Simulation summary

Bi2InTe3SeCl (Cm) by DFT-HSE06 (remark: doubtful: it includes the strain energy of another functional's geometry) => excess enthalpy over a mechanical mixture of C2/m Bi$_2$InSe$_4$Cl and C2/m Bi$_2$InTe$_4$Cl 2.506 meV atom⁻¹